First-principles data

Ba4GeP [P4/mmm] / hybrid DFT (HSE06) / elastic constant C33 55.94 GPa / elastic constant C44 7.93 GPa / Poisson's ratio (Hill average) 0.299 / longitudinal speed of sound in a polycrystal 3.123 km/s / transverse speed of sound in a polycrystal 1.671 km/s / elastic Debye temperature 161.9 K
V2SSe2Te [P3m1] / r²SCAN+rVV10 / volume 21.2 Å³/atom
Ti3Ir2Ga3 [P-62m] / DFT (r2SCAN) / lattice constant a 7.003 Å / lattice constant c 2.961 Å / density 9.733 g/cm³ / mean distance to the nearest neighbour 2.656 Å / mean distance from Ir to its 11 nearest neighbours 2.706 Å
ScCu4Cd [F-43m] / hybrid DFT (HSE06) / formation energy -0.24 eV/atom